formula & symmetry & system & theory & distance between the Ge-Te neighbours that the load stretches most (at 0% shear strain) [Å] & distance between the Ge-Te neighbours that the load stretches most (at 1.4% shear strain) [Å] & distance between the Ge-Te neighbours that the load stretches most (at 2.4% shear strain) [Å] & distance between the Ge-Te neighbours that the load stretches most (at 3% shear strain) [Å] & distance between the Ge-Te neighbours that the load stretches most (at 3.5% shear strain) [Å] & distance between the Ge-Te neighbours that the load stretches most (at 3.9% shear strain) [Å] \\
\hline
germanium telluride & R3m, rhombohedral & polar rhombohedral phase, (011̄1̄)[101̄1] shear, remaining stresses relaxed & r²SCAN & 2.817 & 2.829 & 2.842 & 2.849 & 2.854 & 2.868 \\